DFT results

crystal & system & theory & remark & quadrupole coupling C_Q of ¹⁷O [MHz] \\
\hline
amorphous phase of InGaZnO$_4$ (3 K/ps quench) & O atom (bonded to 1 In, 1 Ga and 1 Zn; 2.86 Å from the defect) at an O vacancy (charge 0; the missing O was bonded to 3 In; nearest metals In at 1.9 Å, In at 2.0 Å, In at 2.1 Å, Zn at 2.9 Å and Ga at 3.4 Å) & LAK on r2SCAN geometries & such values missed their lab check; a learned potential made the glass & 4.40 \\